With r2SCAN, we obtain for orthorhombic La2Co3Si5 (Ibam) a mean Bader charge on lanthanum atoms of 1.46 e, a mean Bader charge on cobalt atoms of -0.60 e and a mean Bader charge on silicon atoms of -0.23 e.